First-principles data

A (010) slab of ordered Sb2Se1.5Te1.5 in C2/m, #12 (8.3 Å thick) was studied in HSE06, where its valence band maximum below the vacuum level equals 5.32 eV.
Within PBEsol, the (10-10) surface of Sc2InGaO6 in P-3m1 (11.7 Å film) is found to have a valence band maximum below the vacuum level of 5.41 eV.